| Crystal | System | Method | Remark | Result |
|---|---|---|---|---|
| Cl2 adsorbed on Ge(100)-(2×1), with one Cl on each dimer atom | coverage 0.78 per nm², intact | r2SCAN+rVV10 | not checked against measurements; at best metastable, as a reacted form is lower in r2SCAN+rVV10 | adsorption energy (negative if bound) -0.19 eV |
| adsorbed O$_2$ on Si-terminated tetragonal MoSi$_2$(112) | - | rev-vdW-DF2 | this method missed its lab check; the surface itself rearranges; some starts fell apart, so it may be short-lived | adsorption energy E$_{ads}$ (negative = bound) -2.32 eV; E$_{form}$ using H$_2$O gas and H$_2$ gas as references 2.53 eV |
| adsorbed MoO$_2$ on Mo(111) | - | rev-vdW-DF2 | this method missed its lab check | adsorption energy E$_{ads}$ (negative = bound) -7.38 eV; formation energy relative to Mo(s), H$_2$O(g) and H$_2$(g) -3.11 eV |
| hexafluoroacetylacetone (enol) adsorbed on bare bixbyite Y2O3(111) | coverage 0.52 per nm², intact | HSE06-D3//r2SCAN+rVV10 | not checked against measurements; at best metastable, as a reacted form is lower in r2SCAN+rVV10 | adsorption energy (negative if bound) -3.21 eV |
| SiH4 adsorbed on chlorinated monoclinic HfO2(-111), with 2.3 terminal Cl and 6.9 bridging Cl per nm² | coverage 0.76 per nm², intact | ωB97M-V//r2SCAN+rVV10 | not checked against measurements | adsorption energy (negative if bound) -0.23 eV |
| thiophene adsorbed on bare β-Mo2N(001) | coverage 0.69 per nm², intact | vdW-DF2 | the same calculation in r2SCAN+rVV10 missed its lab check; the surface is metastable, as it has a lower form | adsorption energy (negative if bound) -1.61 eV |
| EtNH2 adsorbed on bare Ir(111) | coverage 0.98 per nm², intact | vdW-DF2 | the same calculation in r2SCAN+rVV10 missed its lab check | adsorption energy (negative if bound) -1.15 eV |
| hexafluorobutadiene adsorbed on Si(100)-(2×1), with one H on each dimer atom | coverage 0.85 per nm², intact | ωB97M-V//r2SCAN+rVV10 | not checked against measurements; at best metastable, as a reacted form is lower in r2SCAN+rVV10 | adsorption energy (negative if bound) -0.37 eV |
| AlMe2Cl adsorbed on fluorinated bixbyite In2O3(111), with 3.4 bridging F per nm² | coverage 0.56 per nm², intact | RPBE-D3//r2SCAN+rVV10 | not checked against measurements; counts from the monomer, though the vapour can be largely dimers; at best metastable, as a reacted form is lower in r2SCAN+rVV10 | adsorption energy (negative if bound) -1.82 eV |
| SiH$_2$Cl$_2$ on the Si-terminated (111) facet of TiSi$_2$ (C54 structure) after preadsorption of 3.7 N(CH$_3$)$_2$ per nm² | 1.36 nm² cell | r2SCAN+rVV10//rev-vdW-DF2 | the same calculation in rev-vdW-DF2 missed its lab check on clean surfaces; an adsorbed state may be short-lived; it may split as it lands | adsorption energy E$_{ads}$ (negative = bound) -0.36 eV |
| Ru(tmm)(CO)3 adsorbed on Ru(0001) precovered with 7.5 NH per nm² | 1.59 nm² cell, tmm: trimethylenemethane | rev-vdW-DF2 | this method missed its lab check on clean surfaces | adsorption energy E$_{ads}$ (negative = bound) -2.65 eV |
| Ni(PF$_3$)$_4$/NiSi$_2$(111) (Si-terminated) | - | r2SCAN+rVV10//rev-vdW-DF2 | the same calculation in rev-vdW-DF2 missed its lab check | adsorption energy E$_{ads}$ (negative = bound) -0.58 eV; formation energy relative to Ni(s), HF(g), PH$_3$(g) and H$_2$(g) -8.80 eV |
| CO$_2$ on Si-CH$_3$-terminated α-cristobalite SiO$_2$(101) (4.9 Si-CH$_3$ per nm²) | coverage 0.61 per nm², intact | HSE06-D3//r2SCAN+rVV10 | not checked against measurements; at best metastable, as a reacted form is lower in r2SCAN+rVV10 | adsorption energy (negative if bound) -0.22 eV |
| ZnEt2 adsorbed on fluorinated wurtzite ZnO(10-10), with 11.9 F per nm² | coverage 0.50 per nm², intact | ωB97M-V//r2SCAN+rVV10 | not checked against measurements; the surface is metastable, as it has a lower form; a bond of the surface opens | adsorption energy (negative if bound) -1.08 eV |
| CH$_2$NH/CoSi$_2$(111) (Si-terminated) | - | optB88-vdW//rev-vdW-DF2 | the same calculation in rev-vdW-DF2 missed its lab check | adsorption energy E$_{ads}$ (negative = bound) -1.58 eV; formation energy E$_f$ with respect to gaseous CH$_4$, NH$_3$ and H$_2$ 0.76 eV |
| adsorbed SiH$_3$N(CH$_3$)$_2$ on W(110) | - | optB88-vdW//rev-vdW-DF2 | the same calculation in rev-vdW-DF2 missed its lab check | adsorption energy E$_{ads}$ (negative = bound) -3.11 eV; formation energy ΔE$_f$ with respect to gaseous CH$_4$, NH$_3$, SiH$_4$ and H$_2$ -1.53 eV |
| RhCl(CO)2 adsorbed on Rh(111) precovered with 6.0 Cl per nm² | 1.01 nm² cell | rev-vdW-DF2 | this method missed its lab check on clean surfaces; an adsorbed state may be short-lived | adsorption energy E$_{ads}$ (negative = bound) -2.32 eV; E$_{ads}$ − E$_{ads}$(clean surface), positive if weaker 1.26 eV |
| NEtMe2 adsorbed on hydroxylated α-Al2O3(0001), with 15.3 bridging OH per nm² | coverage 0.73 per nm², intact | r2SCAN+rVV10 | not checked against measurements | adsorption energy (negative if bound) -0.73 eV |
| TiBr$_4$/Al$_3$Ti(110) (Al-terminated) | - | optB88-vdW//rev-vdW-DF2 | the same calculation in rev-vdW-DF2 missed its lab check; the program warned about an electronic state | adsorption energy E$_{ads}$ (negative = bound) -2.31 eV; formation energy relative to Ti(s), HBr(g) and H$_2$(g) -7.47 eV |
| aniline adsorbed on bare rutile TiO2(110) | coverage 0.87 per nm², intact | HSE06-D3//r2SCAN+rVV10 | depends on the slab's thickness | adsorption energy (negative if bound) -1.94 eV |
| SiH(NMe2)3 adsorbed on β-Si3N4(0001) with 6.0 OH and 6.0 NH per nm² | coverage 0.67 per nm², intact | HSE06-D3//r2SCAN+rVV10 | not checked against measurements; the surface is metastable, as it has a lower form | adsorption energy (negative if bound) -0.97 eV |
| SiH$_4$(ads) on clean Re(0001) | coverage 0.95 per nm², intact | RPBE | the same calculation in r2SCAN+rVV10 missed its lab check; partly dissociated, with a bond stretched by over 18% | adsorption energy (negative if bound) -2.09 eV |
| acetylacetone (enol) adsorbed on hydroxylated monoclinic ZrO2(-111), with 4.5 bridging OH per nm² | coverage 0.75 per nm², intact | RPBE-D3//r2SCAN+rVV10 | not checked against measurements; at best metastable, as a reacted form is lower in r2SCAN+rVV10; a bond of the surface opens | adsorption energy (negative if bound) -0.78 eV |
| monomeric trimethylaluminum on bare Cu(110) | coverage 0.93 per nm², intact | vdW-DF2 | the same calculation in r2SCAN+rVV10 missed its lab check; counts from the monomer, though the vapour can be largely dimers | adsorption energy (negative if bound) -0.48 eV |